First-principles data

With r²SCAN+rVV10, we obtain for the clean α-Al$_{2}$O$_{3}$(0001) surface with an adsorbed Bi_5 cluster (lowest-energy structure found, unreacted with the surface) (remark: this method missed its lab check) a per-atom dissociation energy of the supported cluster into isolated adatoms of 1.31 eV, an E$_{detach}$ (one atom to an isolated adatom) of 1.00 eV, an E$_{b}$ = (E$_{slab}$ + n E$_{atom}$ − E$_{cluster}$/slab)/n of 2.20 eV and a fragmentation energy into adsorbed clusters of 3 and 2 atoms of 1.04 eV.
Calculations on 5-atom Bi nanocluster on ML h-BN (lowest-energy structure found, unreacted with the surface) with GGA-PBEsol (remark: the same calculation in r2SCAN+rVV10 missed its lab check) yield a per-atom dissociation energy of the supported cluster into isolated adatoms of 2.23 eV, an E$_{detach}$ (one atom to an isolated adatom) of 1.63 eV, an E$_{b}$ = (E$_{slab}$ + n E$_{atom}$ − E$_{cluster}$/slab)/n of 2.28 eV and a fragmentation energy into adsorbed clusters of 3 and 2 atoms of 2.55 eV.
With rev-vdW-DF2, we obtain for a 3-atom Al cluster on Si(100)-(2×1), with one H on each dimer atom (lowest form found, including any reaction with the surface) (remark: the same calculation in r2SCAN+rVV10 missed its lab check; it reacts with the surface, and a lower structure may well be missing) a per-atom dissociation energy of the supported cluster into isolated adatoms of 1.08 eV, an energy per atom relative to the bulk metal of 1.06 eV and an E$_{b}$ = (E$_{slab}$ + n E$_{atom}$ − E$_{cluster}$/slab)/n of 2.28 eV.
Calculations on Rh_5/ML-WS$_{2}$ (ML = monolayer) (lowest-energy structure found, unreacted with the surface) with rev-vdW-DF2 (remark: the same calculation in r2SCAN+rVV10 missed its lab check) yield a per-atom dissociation energy of the supported cluster into isolated adatoms of 0.94 eV, an E$_{detach}$ (one atom to an isolated adatom) of 1.52 eV, an energy per atom relative to the bulk metal of 2.18 eV, an E$_{b}$ = (E$_{slab}$ + n E$_{atom}$ − E$_{cluster}$/slab)/n of 3.93 eV and a fragmentation energy into adsorbed clusters of 3 and 2 atoms of 2.25 eV.